First-principles data

CsSrCaO6I [R3] | DFT-PBEsol (remark: doubtful) | direction-averaged hole mass mh (harmonic mean): 3.451 m_e
Sb4Ta2O11 [P-1] | DFT-PBEsol (remark: doubtful: two programs disagree under PBEsol) | direction-averaged hole mass mh (harmonic mean): 3.097 m_e
CH3N3O2Se [P-1], +0.8% biaxial strain in the (010) plane | r2SCAN+D3(BJ) (remark: doubtful) | direction-averaged hole mass mh (harmonic mean): 3.712 m_e
C10H8I2N2Ni [C2/c], in the C10H8I2N2Pt lattice | DFT-PBEsol (remark: doubtful) | direction-averaged hole mass mh (harmonic mean): 5.915 m_e
Sn3O4 [P21/c], +1.5% uniaxial strain along [001] | LAK | direction-averaged hole mass mh (harmonic mean): 1.936 m_e
MgSc2SiO6 [R-3] | DFT (LDA) (remark: doubtful) | direction-averaged hole mass mh (harmonic mean): 2.340 m_e
H6VO3F3 [R3m], at 6 GPa | LDA+U | direction-averaged hole mass mh (harmonic mean): 4.410 m_e | maximum local spin moment: 1.839 Bohr magnetons
defect chalcopyrite HgIn2Te4 [I-4] | PBEsol+D3 | direction-averaged hole mass mh (harmonic mean): 0.110 m_e
PbGeSO6 [P312] | DFT-r2SCAN | direction-averaged hole mass mh (harmonic mean): 0.598 m_e | modulus of rigidity (Hill average): 64.33 GPa | Young's modulus E in the Hill approximation: 166.9 GPa | single-crystal elastic constant C11: 298.9 GPa | single-crystal elastic constant C12: 124.5 GPa
CsNaZnS2 [C2/c], +3% uniaxial deformation along [100], cell otherwise fixed | DFT-PBEsol | direction-averaged hole mass mh (harmonic mean): 0.798 m_e | E_strained − E_unstrained: 2.166 meV atom⁻¹ | tension-positive uniaxial stress: 1.058 GPa
Lu2C3N6 [C2/m] | mTASK (remark: doubtful) | direction-averaged hole mass mh (harmonic mean): 1.626 m_e
C13H6F3I2N [P212121] | HSE06+D3 (remark: doubtful) | direction-averaged hole mass mh (harmonic mean): 5.273 m_e
InSbP2O8 [C2/m] | DFT-PBEsol (remark: doubtful) | direction-averaged hole mass mh (harmonic mean): 4.519 m_e
WSSe [Pm], [001] axis strained uniaxially by +0.75% | r2SCAN+D3(BJ) | direction-averaged hole mass mh (harmonic mean): 0.758 m_e
Na2SiMoN4 [I-4], +1.5% equibiaxial strain in (001) | DFT-r2SCAN (remark: doubtful) | direction-averaged hole mass mh (harmonic mean): 1.683 m_e
ZrTiS6 [P-1] | DFT-r2SCAN | direction-averaged hole mass mh (harmonic mean): 0.752 m_e